Compound & Symmetry & Method & Average distance from N to its 2 nearest neighbors [angstrom] & Average distance from P to its 2 nearest neighbors [angstrom] \\
\hline
K2H4PN & Pm & GGA-PBE & 1.033 & 1.433 \\
Al3NP3Y & Cm, No. 8 & GGA-PBE & 1.911 & 2.387 \\